* CeCdI6 in P-31m, #162: r2SCAN+rVV10 centroid of the occupied I 5p PDOS (E_VBM = 0) -1.45 eV
* Cs4CuP2Cl12 in C2/m, #12: r2SCAN+rVV10 centroid of the occupied Cl 3p PDOS (E_VBM = 0) -2.71 eV
* Cs2Ce2SnSe6 in C2/m, #12: r2SCAN+rVV10 centroid of the occupied Sn 5s PDOS (E_VBM = 0) -5.04 eV, Sn 5p PDOS per atom integrated over occupied states 1.7, Se 4p PDOS per atom integrated over occupied states 4.6, centroid of the occupied Se 4p PDOS (E_VBM = 0) -1.92 eV
* Na2BaCeCl8 in P2/m, #10: r2SCAN+rVV10 centroid of the occupied Cl 3p PDOS (E_VBM = 0) -1.83 eV
* CuAsSe in Pbcn, #60: r²SCAN centroid of the occupied Se 4p PDOS (E_VBM = 0) -4.23 eV
* pyrargyrite silver thioantimonite in R3c, #161: r2SCAN+rVV10 centroid of the occupied S 3p PDOS (E_VBM = 0) -3.76 eV
* LiTl2VBr6 in P-1, #2: r2SCAN+U+rVV10 centroid of the occupied Br 4p PDOS (E_VBM = 0) -1.84 eV
* RbTlCaBr6 in P-31c, #163: r2SCAN+rVV10 centroid of the occupied Br 4p PDOS (E_VBM = 0) -0.86 eV
* K2ZrBr2Cl4 in C2/m, #12: r2SCAN+rVV10 centroid of the occupied Cl 3p PDOS (E_VBM = 0) -1.58 eV
* demicheleite-(Br) (BiSBr) in Pnma: r2SCAN+rVV10 centroid of the occupied Br 4p PDOS (E_VBM = 0) -1.65 eV
* MgCdGe2P4 in I-4, #82: r²SCAN centroid of the occupied P 3p PDOS (E_VBM = 0) -2.52 eV
* TlAg2RuCl6 in R-3: r2SCAN+rVV10 centroid of the occupied Ru 4d PDOS (E_VBM = 0) -2.38 eV, Cl 3p PDOS per atom integrated over occupied states 5.4, centroid of the occupied Cl 3p PDOS (E_VBM = 0) -3.53 eV
* Cs3AlBi2 in Ibam, #72: r2SCAN+rVV10 centroid of the occupied Bi 6p PDOS (E_VBM = 0) -1.25 eV
* Cs2UI4Br2 in P-1, #2: r2SCAN+U centroid of the occupied I 5p PDOS (E_VBM = 0) -1.23 eV, Br 4p PDOS per atom integrated over occupied states 5.3, centroid of the occupied Br 4p PDOS (E_VBM = 0) -2.01 eV
* CuIn3Se5 in P1, #1: r2SCAN+rVV10 centroid of the occupied Se 4p PDOS (E_VBM = 0) -3.08 eV
* HgGaCl4 in P-1: r2SCAN+rVV10 centroid of the occupied Cl 3p PDOS (E_VBM = 0) -2.00 eV
* TlZnGaBr4 in P2_1/m, #11: r2SCAN+rVV10 centroid of the occupied Ga 4s PDOS (E_VBM = 0) -2.83 eV, Ga 4p PDOS per atom integrated over occupied states 0.9, Br 4p PDOS per atom integrated over occupied states 5.5, centroid of the occupied Br 4p PDOS (E_VBM = 0) -2.01 eV
* Cs3PuCl7 in Cm, #8: r2SCAN+U centroid of the occupied Cl 3p PDOS (E_VBM = 0) -1.52 eV
* Cs3LuAs2 in Ibam, #72: r2SCAN+rVV10 centroid of the occupied As 4s PDOS (E_VBM = 0) -9.17 eV, As 4p PDOS per atom integrated over occupied states 4.5, centroid of the occupied As 4p PDOS (E_VBM = 0) -1.04 eV
* PtGeS3 in C2/m: r2SCAN+rVV10 centroid of the occupied S 3p PDOS (E_VBM = 0) -3.50 eV
* LaAgSnTe3 in Cmcm, #63: r2SCAN+rVV10 centroid of the occupied Sn 5s PDOS (E_VBM = 0) -6.14 eV, Sn 5p PDOS per atom integrated over occupied states 1.7, Te 5s PDOS per atom integrated over occupied states 1.8, centroid of the occupied Te 5s PDOS (E_VBM = 0) -10.80 eV, Te 5p PDOS per atom integrated over occupied states 4.5, centroid of the occupied Te 5p PDOS (E_VBM = 0) -2.18 eV
* GaSeBr in Pmn2_1, #31: r2SCAN+rVV10 centroid of the occupied Br 4p PDOS (E_VBM = 0) -1.54 eV
* BaPuS3 in Pnma, #62: r2SCAN+rVV10 centroid of the occupied S 3p PDOS (E_VBM = 0) -1.96 eV
* KLi2AsBr6 in R-3, #148: r2SCAN+rVV10 centroid of the occupied Br 4p PDOS (E_VBM = 0) -1.59 eV
* TlVI3 in C2/c, #15: r2SCAN+U+rVV10 centroid of the occupied I 5p PDOS (E_VBM = 0) -2.20 eV
* Fr3TlAs2 in Ibam, #72: r2SCAN+rVV10 centroid of the occupied As 4p PDOS (E_VBM = 0) -0.98 eV
* CaYCuTe3 in P2_1/m, #11: r2SCAN+rVV10 centroid of the occupied Te 5p PDOS (E_VBM = 0) -2.74 eV
* InSiAs in Imm2, #44: r2SCAN+rVV10 centroid of the occupied As 4s PDOS (E_VBM = 0) -11.15 eV, As 4p PDOS per atom integrated over occupied states 3.7, centroid of the occupied As 4p PDOS (E_VBM = 0) -3.13 eV
* Mn3Ge5Br16 in Cm: r2SCAN+U+rVV10 centroid of the occupied Br 4p PDOS (E_VBM = 0) -2.44 eV
* CsHgPuS3 in Cmcm, #63: r2SCAN+rVV10 centroid of the occupied Pu 5f PDOS (E_VBM = 0) -0.73 eV, S 3p PDOS per atom integrated over occupied states 4.8, centroid of the occupied S 3p PDOS (E_VBM = 0) -2.97 eV
* NiGa2Cl8 in C2/c, #15: r2SCAN+U+rVV10 centroid of the occupied Cl 3p PDOS (E_VBM = 0) -1.64 eV
* Ag2PuI6 in R3, #146: r2SCAN+rVV10 centroid of the occupied I 5p PDOS (E_VBM = 0) -2.06 eV